Na2HgSnSSe3 (space group Cm) by r²SCAN -> mean Na–neighbor distance (4 nearest neighbors) 2.813 Å
Na3LiZn2Ge2Se8 (space group P1) by GGA-PBEsol -> mean Na–neighbor distance (4 nearest neighbors) 2.846 Å